DFT results

Crystal & Space group & Case & Method & Remark & Result \\
\hline
LaLiCdAs$_{2}$ & P3m1 & biaxial ε$_{∥}$ = +0.75%, (0001) plane & DFT-HSE06 & - & calculated lowest direct bandgap 1.540 eV; harmonic average of the effective mass of holes over crystal directions 0.226 m₀; E(ε) − E(0) 0.998 meV/atom; average in-plane stress (σ$_{xx}$ + σ$_{yy}$)/2 (tensile > 0) 0.881 GPa \\
AuGaS2 & I-42d & - & SCAN0 & - & calculated lowest direct bandgap 1.804 eV \\
bismuth tungsten oxide (Bi$_{2}$WO$_{6}$) & C2/m & [010] axis strained uniaxially by -1.5% & B1WC & - & calculated lowest direct bandgap 3.356 eV \\
Bi4SSeTe4 & Cm, #8 & - & HSE06+D3(BJ) & - & calculated lowest direct bandgap 1.115 eV; harmonic average of the effective mass of holes over crystal directions 0.275 m₀ \\
PtTeSe$_{4}$ & C2/m & - & r2SCAN+rVV10 & doubtful: the gap is so narrow that the bands may be crossed or inverted & calculated lowest direct bandgap 0.427 eV \\
C2H6O6 & P21/c & - & rVV10 & - & calculated lowest direct bandgap 3.701 eV \\
Cd$_{5}$Pb$_{3}$S$_{7}$Te & Cm & - & DFT-HSE06 & - & calculated lowest direct bandgap 2.612 eV; median optical transition energy 5.662 eV \\
C24H28N2O4 & C2/c & at 1 GPa & mTASK & - & calculated lowest direct bandgap 2.131 eV \\